Calculated properties

GdGa2AlO6 [Cm]; PBEsol; average distance from the Gd site to its 6 nearest neighbors: 2.295 Å
LaGdCu2O4 [C2/m]; PBE; average distance from the Gd site to its 6 nearest neighbors: 2.354 Å